First-principles data

## Mg$_2$SnHg$_3$Se$_3$Te$_3$ (Cm), cell parameters taken from Mg$_2$ZnHg$_3$Se$_3$Te$_3$
HISS results
calculated min. direct gap: 1.823 eV

## HfPdGe (F-43m), cell parameters taken from TiPdGe
GW (G₀W₀@PBE) results
calculated min. direct gap: 2.126 eV

## Al$_3$B$_4$N$_7$ (R3m), at p = 5 GPa
r2SCAN results
calculated min. direct gap: 4.653 eV

## Sc$_2$InGaO$_6$ (P-3m1), at p = 6 GPa
QSGW results
calculated min. direct gap: 5.183 eV